Compound; Symmetry; System; Theory; Remark; Result
Ir₂Cu₃Al₅; C2/m, #12; -; optPBE-vdW; -; density of states within about 0.4 eV of the Fermi energy 0.315 states/eV per atom
Ti₆Cr₂C₃N₅; P1, #1; neutral Vac_C defect (site 1 of 3), simulation box of 32 atoms; DFT (r2SCAN); -; "density of states within about 0.4 eV of the Fermi energy 0.311 states/eV per atom; spin polarisation near the Fermi level -9.18 %; net spin magnetisation per cell 8.966 μ_B; largest local spin magnetic moment μ_spin 2.465 μ_B"
A15 triniobium germanide; -; Na_Nb defect, substituted fraction x = 1/24; DFT (r2SCAN); -; density of states within about 0.4 eV of the Fermi energy 0.874 states/eV per atom
YPd₆Sb₄; P6̄m2, #187; Bi_Sb defect (6-fold site), substituted fraction x = 1/12; DFT (LDA); -; density of states within about 0.4 eV of the Fermi energy 0.461 states/eV per atom
L12 YTl₃; -; neutral Y_Tl defect, simulation box of 32 atoms; vdW-DF3-opt1; -; density of states within about 0.4 eV of the Fermi energy 0.541 states/eV per atom
Hf₄Co₇Si₆; Im3̄m, #229; -; DFT (r2SCAN); -; density of states within about 0.4 eV of the Fermi energy 0.487 states/eV per atom
Sc₂Zr₂Fe₂SiGe₃; Cm, #8; -; DFT (LDA); -; density of states within about 0.4 eV of the Fermi energy 0.728 states/eV per atom
Heusler Co2MnGa; Fm-3m; Si substituting for Mn, 1 in 8; DFT (PBEsol); -; "density of states within about 0.4 eV of the Fermi energy 0.653 states/eV per atom; spin polarisation near the Fermi level 57.39 %; net spin magnetisation per cell 29.59 μ_B; largest local spin magnetic moment μ_spin 2.739 μ_B"
FeCoPt₂Ni₃; P2/m, #10; -; DFT (PBEsol); -; "density of states within about 0.4 eV of the Fermi energy 1.181 states/eV per atom; spin polarisation near the Fermi level -58.44 %; largest local spin magnetic moment μ_spin 2.844 μ_B; E_mix (ref. Co₂Pt₂Ni₃ and Fe₂Pt₂Ni₃, both R3̄m) -9.923 meV per atom"
Pt₅S₄Se₃Te₃; P1, #1; neutral S_Se defect (site 3 of 3), simulation box of 30 atoms; HISS; -; density of states within about 0.4 eV of the Fermi energy 0.127 states/eV per atom
Ti₂Ge; P4/nmm, #129; neutral Hᵢ defect, simulation box of 24 atoms; LAK; -; density of states within about 0.4 eV of the Fermi energy 0.775 states/eV per atom
Sn₃Ge₄Si₅; Cm, #8; neutral Vac_Ge defect (site 3 of 4), simulation box of 24 atoms; DFT (r2SCAN); -; density of states within about 0.4 eV of the Fermi energy 0.183 states/eV per atom
Au₁₂AgIn₃; Amm2, #38; neutral In_Au defect (site 2 of 6), simulation box of 32 atoms; hybrid DFT (HSE06); -; density of states within about 0.4 eV of the Fermi energy 0.249 states/eV per atom
Sc5Co2As; Fmmm; neutral As-on-Co antisite, 32-atom cell; OFR2; -; density of states within about 0.4 eV of the Fermi energy 0.916 states/eV per atom
PdNi₃Se₆; R3, #146; -; r²SCAN+rVV10; -; density of states within about 0.4 eV of the Fermi energy 0.547 states/eV per atom
Cu4MnTe4; I-42m; -; TM; -; "density of states within about 0.4 eV of the Fermi energy 0.469 states/eV per atom; spin polarisation near the Fermi level 29.11 %; largest local spin magnetic moment μ_spin 3.757 μ_B"
Ca₃YNi₈; Cm, #8; neutral Vac_Ca defect (next to 3 Ca, 12 Ni and 1 Y), simulation box of 36 atoms; DFT (LDA); doubtful: the average over energy may be far from the value at the Fermi level itself, and can even change the other way; density of states within about 0.4 eV of the Fermi energy 0.868 states/eV per atom
W₇Ni₆; R3̄m, #166; -; vdW-DF-cx; -; density of states within about 0.4 eV of the Fermi energy 0.964 states/eV per atom
Zr₆CoAs₂; P31m, #157; -; r²SCAN+rVV10; -; density of states within about 0.4 eV of the Fermi energy 0.790 states/eV per atom
NbNi₂Si₂; I4/mmm, #139; Al_Ni defect, substituted fraction x = 1/10; TM; -; density of states within about 0.4 eV of the Fermi energy 0.416 states/eV per atom
NbW₄S₈Se₂; Cm, #8; neutral Vac_W defect (next to 4 S and 2 Se), simulation box of 30 atoms; DFT (r2SCAN); -; density of states within about 0.4 eV of the Fermi energy 0.319 states/eV per atom
Ni₅Cu₃In₄; P3m1, #156; Cd_In defect (next to 3 Cu, 3 In and 8 Ni), substituted fraction x = 1/12; r²SCAN+SOC; -; density of states within about 0.4 eV of the Fermi energy 0.539 states/eV per atom
LaZn4Ga2; P2/m; -; SOGGA; -; density of states within about 0.4 eV of the Fermi energy 0.318 states/eV per atom
V₂Ru₃Ir₃; Pm, #6; neutral vanadium-on-ruthenium antisite (site 1 of 3), simulation box of 32 atoms; DFT (LDA); -; density of states within about 0.4 eV of the Fermi energy 0.922 states/eV per atom
TaNb4C5; R-3m; neutral Nb vacancy (site 1 of 2), 40-atom cell; DFT (PBEsol); -; density of states within about 0.4 eV of the Fermi energy 0.322 states/eV per atom
SrAg₆As₂; P4/mmm, #123; Cu_Ag defect (site 1 of 3), substituted fraction x = 1/24; DFT (r2SCAN); -; density of states within about 0.4 eV of the Fermi energy 0.296 states/eV per atom
LiRhF6; R-3; Ir substituting for Rh, 1 in 4; DFT (r2SCAN); doubtful: the cells may differ in a second way, such as a distortion that only some of them made, so their differences needn't come from the stated change; density of states within about 0.4 eV of the Fermi energy 0.423 states/eV per atom
NbRh₂Al; P4/mmm, #123; -; hybrid DFT (HSE06); -; density of states within about 0.4 eV of the Fermi energy 0.432 states/eV per atom
Mg₃ZrCu₄; R3̄m, #166; -; DFT (r2SCAN); -; density of states within about 0.4 eV of the Fermi energy 0.417 states/eV per atom
KBaTa₂O₆; Fm3̄m, #225; neutral Kᵢ defect, simulation box of 30 atoms; hybrid DFT (HSE06); -; density of states within about 0.4 eV of the Fermi energy 0.162 states/eV per atom
BaAlAsPO₈; P3m1, #156; -; DFT (r2SCAN); -; "density of states within about 0.4 eV of the Fermi energy 0.528 states/eV per atom; G_H 39.56 GPa; Young's modulus (Voigt–Reuss–Hill average) 101.6 GPa; Poisson's ratio (Voigt–Reuss–Hill average) 0.284; polycrystalline longitudinal sound velocity 5.805 km s⁻¹; transverse wave speed c_T in a polycrystalline solid 3.189 km s⁻¹"
TiRhCu₄; F4̄3m, #216; neutral Vac_Rh defect, simulation box of 24 atoms; DFT (r2SCAN); -; density of states within about 0.4 eV of the Fermi energy 0.584 states/eV per atom